DFT results

With scalar-relativistic Hartree-Fock, we obtain for the magnesium–silver neutral-atom pair in isolation (lowest electronic state found, relative to the separate atoms) (remark: not checked against measurements) a potential energy of interaction with the atoms 1.8 Å apart of 3.740 eV, a potential energy of interaction with the atoms 2 Å apart of 1.651 eV, a potential energy of interaction with the atoms 2.2 Å apart of 0.616 eV and a potential energy of interaction with the atoms 2.4 Å apart of 0.118 eV.
With scalar-relativistic ωB97M-V, we obtain for the molybdenum–indium neutral-atom pair in isolation (lowest electronic state found, relative to the separate atoms) (remark: not checked against measurements) a potential energy of interaction with the atoms 2.4 Å apart of -0.158 eV and a potential energy of interaction with the atoms 2.6 Å apart of -0.866 eV.
Calculations on the sodium–technetium neutral-atom pair in isolation (lowest electronic state found, relative to the separate atoms) with scalar-relativistic MP2 (remark: not checked against measurements) yield a potential energy of interaction with the atoms 0.6 Å apart of 517.3 eV, a potential energy of interaction with the atoms 0.7 Å apart of 303.6 eV, a potential energy of interaction with the atoms 0.9 Å apart of 126.0 eV, a potential energy of interaction with the atoms 1 Å apart of 83.59 eV, a potential energy of interaction with the atoms 1.1 Å apart of 55.51 eV and a potential energy of interaction with the atoms 1.2 Å apart of 37.04 eV.
With scalar-relativistic Hartree-Fock, we obtain for the argon–titanium neutral-atom pair in isolation (lowest electronic state found, relative to the separate atoms) (remark: not checked against measurements) a potential energy of interaction with the atoms 1.8 Å apart of 6.038 eV, a potential energy of interaction with the atoms 2 Å apart of 3.203 eV, a potential energy of interaction with the atoms 2.2 Å apart of 1.848 eV, a potential energy of interaction with the atoms 2.4 Å apart of 1.180 eV, a potential energy of interaction with the atoms 2.6 Å apart of 0.816 eV and a potential energy of interaction with the atoms 2.8 Å apart of 0.587 eV.
With scalar-relativistic CCSD(T), we obtain for the potassium–lead neutral-atom pair in isolation (lowest electronic state found, relative to the separate atoms) (remark: not checked against measurements) a potential energy of interaction with the atoms 0.45 Å apart of 2977.6 eV, a potential energy of interaction with the atoms 0.6 Å apart of 1247.2 eV, a potential energy of interaction with the atoms 0.7 Å apart of 738.9 eV, a potential energy of interaction with the atoms 0.8 Å apart of 452.1 eV and a potential energy of interaction with the atoms 0.9 Å apart of 288.4 eV.
Calculations on the vanadium–iodine neutral-atom pair in isolation (lowest electronic state found, relative to the separate atoms) with scalar-relativistic ωB97M-V (remark: not checked against measurements) yield a potential energy of interaction with the atoms 1.3 Å apart of 52.22 eV, a potential energy of interaction with the atoms 1.4 Å apart of 34.91 eV, a potential energy of interaction with the atoms 1.5 Å apart of 22.97 eV, a potential energy of interaction with the atoms 1.6 Å apart of 14.58 eV, a potential energy of interaction with the atoms 1.8 Å apart of 4.878 eV and a potential energy of interaction with the atoms 2 Å apart of 0.075 eV.
Calculations on the barium–osmium neutral-atom pair in isolation (lowest electronic state found, relative to the separate atoms) with scalar-relativistic MP2 (remark: not checked against measurements) yield a potential energy of interaction with the atoms 0.45 Å apart of 6178.3 eV, a potential energy of interaction with the atoms 0.5 Å apart of 4454.4 eV, a potential energy of interaction with the atoms 0.6 Å apart of 2469.4 eV, a potential energy of interaction with the atoms 0.7 Å apart of 1421.9 eV, a potential energy of interaction with the atoms 0.8 Å apart of 847.7 eV and a potential energy of interaction with the atoms 0.9 Å apart of 525.2 eV.
With scalar-relativistic LDA, we obtain for the cobalt–tin neutral-atom pair in isolation (lowest electronic state found, relative to the separate atoms) (remark: not checked against measurements) a potential energy of interaction with the atoms 2.2 Å apart of -3.662 eV.
Calculations on an isolated pair of neutral Ti and Br atoms (lowest electronic state found, relative to the separate atoms) with scalar-relativistic r²SCAN (remark: not checked against measurements; r2SCAN's free Ti atom has a configuration that isn't the lowest in CCSD(T)) yield a potential energy of interaction with the atoms 1.5 Å apart of 12.54 eV, a potential energy of interaction with the atoms 1.6 Å apart of 6.778 eV, a potential energy of interaction with the atoms 1.8 Å apart of 0.239 eV, a potential energy of interaction with the atoms 2 Å apart of -2.726 eV and a potential energy of interaction with the atoms 2.2 Å apart of -3.930 eV.
Calculations on the gallium–osmium neutral-atom pair in isolation (lowest electronic state found, relative to the separate atoms) with scalar-relativistic ωB97M-V (remark: not checked against measurements) yield a potential energy of interaction with the atoms 0.8 Å apart of 464.5 eV and a potential energy of interaction with the atoms 0.9 Å apart of 280.4 eV.
Calculations on an isolated pair of neutral Ca and Br atoms (lowest electronic state found, relative to the separate atoms) with scalar-relativistic MP2 (remark: not checked against measurements) yield a potential energy of interaction with the atoms 0.4 Å apart of 2491.2 eV, a potential energy of interaction with the atoms 0.45 Å apart of 1767.6 eV, a potential energy of interaction with the atoms 0.5 Å apart of 1274.2 eV, a potential energy of interaction with the atoms 0.6 Å apart of 720.9 eV, a potential energy of interaction with the atoms 0.7 Å apart of 447.2 eV and a potential energy of interaction with the atoms 0.8 Å apart of 292.0 eV.
Calculations on the magnesium–phosphorus neutral-atom pair in isolation (lowest electronic state found, relative to the separate atoms) with scalar-relativistic Hartree-Fock (remark: not checked against measurements) yield a potential energy of interaction with the atoms 0.9 Å apart of 72.17 eV, a potential energy of interaction with the atoms 1 Å apart of 49.74 eV, a potential energy of interaction with the atoms 1.1 Å apart of 35.54 eV, a potential energy of interaction with the atoms 1.2 Å apart of 26.01 eV, a potential energy of interaction with the atoms 1.3 Å apart of 19.27 eV and a potential energy of interaction with the atoms 1.4 Å apart of 14.31 eV.
Calculations on the vanadium–platinum neutral-atom pair in isolation (lowest electronic state found, relative to the separate atoms) with scalar-relativistic CCSD(T) (remark: not checked against measurements) yield a potential energy of interaction with the atoms 0.35 Å apart of 6662.9 eV, a potential energy of interaction with the atoms 0.4 Å apart of 4542.9 eV, a potential energy of interaction with the atoms 0.45 Å apart of 3184.0 eV, a potential energy of interaction with the atoms 0.5 Å apart of 2296.9 eV, a potential energy of interaction with the atoms 0.6 Å apart of 1263.5 eV and a potential energy of interaction with the atoms 0.7 Å apart of 706.6 eV.
With scalar-relativistic MP2, we obtain for the gallium–selenium neutral-atom pair in isolation (lowest electronic state found, relative to the separate atoms) (remark: not checked against measurements) a potential energy of interaction with the atoms 1.1 Å apart of 66.67 eV, a potential energy of interaction with the atoms 1.2 Å apart of 41.70 eV, a potential energy of interaction with the atoms 1.3 Å apart of 25.65 eV, a potential energy of interaction with the atoms 1.4 Å apart of 15.08 eV, a potential energy of interaction with the atoms 1.5 Å apart of 8.067 eV and a potential energy of interaction with the atoms 1.6 Å apart of 3.454 eV.
Calculations on the iron–cadmium neutral-atom pair in isolation (lowest electronic state found, relative to the separate atoms) with scalar-relativistic LDA (remark: not checked against measurements) yield a potential energy of interaction with the atoms 0.3 Å apart of 7964.2 eV, a potential energy of interaction with the atoms 0.35 Å apart of 5353.7 eV, a potential energy of interaction with the atoms 0.4 Å apart of 3726.0 eV, a potential energy of interaction with the atoms 0.45 Å apart of 2681.1 eV, a potential energy of interaction with the atoms 0.5 Å apart of 1970.6 eV and a potential energy of interaction with the atoms 0.6 Å apart of 1044.2 eV.
Calculations on an isolated pair of neutral V and In atoms (lowest electronic state found, relative to the separate atoms) with scalar-relativistic LDA (remark: not checked against measurements) yield a potential energy of interaction with the atoms 1.2 Å apart of 64.76 eV, a potential energy of interaction with the atoms 1.3 Å apart of 42.37 eV, a potential energy of interaction with the atoms 1.4 Å apart of 27.62 eV, a potential energy of interaction with the atoms 1.5 Å apart of 17.93 eV, a potential energy of interaction with the atoms 1.6 Å apart of 11.51 eV and a potential energy of interaction with the atoms 1.8 Å apart of 4.025 eV.
Calculations on the carbon–bismuth neutral-atom pair in isolation (lowest electronic state found, relative to the separate atoms) with scalar-relativistic PBE0 (remark: not checked against measurements; lacks spin-orbit coupling, which matters here) yield a potential energy of interaction with the atoms 0.8 Å apart of 169.6 eV, a potential energy of interaction with the atoms 0.9 Å apart of 106.2 eV, a potential energy of interaction with the atoms 1 Å apart of 67.20 eV, a potential energy of interaction with the atoms 1.1 Å apart of 42.19 eV, a potential energy of interaction with the atoms 1.2 Å apart of 25.70 eV and a potential energy of interaction with the atoms 1.3 Å apart of 14.75 eV.
With scalar-relativistic PBE0, we obtain for the germanium–mercury neutral-atom pair in isolation (lowest electronic state found, relative to the separate atoms) (remark: not checked against measurements) a potential energy of interaction with the atoms 0.35 Å apart of 8830.9 eV, a potential energy of interaction with the atoms 0.4 Å apart of 6070.4 eV, a potential energy of interaction with the atoms 0.45 Å apart of 4290.7 eV, a potential energy of interaction with the atoms 0.5 Å apart of 3068.9 eV, a potential energy of interaction with the atoms 0.6 Å apart of 1613.8 eV and a potential energy of interaction with the atoms 0.7 Å apart of 910.3 eV.
Calculations on the niobium–palladium neutral-atom pair in isolation (lowest electronic state found, relative to the separate atoms) with scalar-relativistic r²SCAN (remark: not checked against measurements) yield a potential energy of interaction with the atoms 1.3 Å apart of 43.35 eV, a potential energy of interaction with the atoms 1.4 Å apart of 25.63 eV, a potential energy of interaction with the atoms 1.5 Å apart of 14.53 eV, a potential energy of interaction with the atoms 1.6 Å apart of 7.601 eV, a potential energy of interaction with the atoms 1.8 Å apart of 0.683 eV and a potential energy of interaction with the atoms 2 Å apart of -1.868 eV.
With scalar-relativistic ωB97M-V, we obtain for a neutral Ag atom interacting with a second neutral Ag atom in vacuum (lowest electronic state found, relative to the separate atoms) (remark: not checked against measurements) a potential energy of interaction with the atoms 0.35 Å apart of 8611.2 eV, a potential energy of interaction with the atoms 0.4 Å apart of 5916.8 eV, a potential energy of interaction with the atoms 0.45 Å apart of 4254.5 eV, a potential energy of interaction with the atoms 0.5 Å apart of 3156.6 eV, a potential energy of interaction with the atoms 0.6 Å apart of 1801.3 eV and a potential energy of interaction with the atoms 0.7 Å apart of 1026.8 eV.
With scalar-relativistic Hartree-Fock, we obtain for an isolated pair of neutral K and Kr atoms (lowest electronic state found, relative to the separate atoms) (remark: not checked against measurements) a potential energy of interaction with the atoms 3.25 Å apart of 0.213 eV and a potential energy of interaction with the atoms 3.5 Å apart of 0.144 eV.
With scalar-relativistic ωB97M-V, we obtain for the niobium–tellurium neutral-atom pair in isolation (lowest electronic state found, relative to the separate atoms) (remark: not checked against measurements) a potential energy of interaction with the atoms 0.35 Å apart of 8358.4 eV, a potential energy of interaction with the atoms 0.4 Å apart of 5733.3 eV, a potential energy of interaction with the atoms 0.45 Å apart of 4109.9 eV, a potential energy of interaction with the atoms 0.5 Å apart of 3055.7 eV, a potential energy of interaction with the atoms 0.6 Å apart of 1763.9 eV and a potential energy of interaction with the atoms 0.7 Å apart of 1028.4 eV.
With scalar-relativistic r²SCAN, we obtain for the sulfur–rhenium neutral-atom pair in isolation (lowest electronic state found, relative to the separate atoms) (remark: not checked against measurements; lacks spin-orbit coupling, which matters here) a potential energy of interaction with the atoms 1 Å apart of 124.7 eV, a potential energy of interaction with the atoms 1.1 Å apart of 77.72 eV, a potential energy of interaction with the atoms 1.2 Å apart of 48.72 eV, a potential energy of interaction with the atoms 1.3 Å apart of 28.93 eV, a potential energy of interaction with the atoms 1.4 Å apart of 16.20 eV and a potential energy of interaction with the atoms 1.5 Å apart of 8.006 eV.
Calculations on the cadmium–rhenium neutral-atom pair in isolation (lowest electronic state found, relative to the separate atoms) with scalar-relativistic PBE0 (remark: not checked against measurements) yield a potential energy of interaction with the atoms 0.4 Å apart of 8010.5 eV, a potential energy of interaction with the atoms 0.45 Å apart of 5531.7 eV, a potential energy of interaction with the atoms 0.5 Å apart of 3928.4 eV, a potential energy of interaction with the atoms 0.6 Å apart of 2136.8 eV, a potential energy of interaction with the atoms 0.7 Å apart of 1224.7 eV and a potential energy of interaction with the atoms 0.8 Å apart of 716.5 eV.